crystal  space group  case  theory  remark  surface energy γ [J/m2]
AlGaInP3 (0 1 0) surface  Cm  film thickness 3.9 Å  r²SCAN+D3(BJ)  doubtful: it includes the strain energy of another functional's geometry  0.82
BaCd2Sb2  P-3m1  (10-11) surface, 3.7 Å film  PET-OMat-S (machine-learned potential)  -  0.32
Ti2Zr (10-10) surface  P6/mmm  film thickness 12.1 Å  PBEsol  -  2.23
MgZn3O4  Amm2  (010) surface, 7.8 Å film  PBEsol  -  2.80